Computed values

When PdAl3 in Pnma, no. 62 is calculated with PBEsol, the near-Fermi-level density of states (DOS, window half-width ≈ 0.4 eV) is 0.260 states/eV per atom.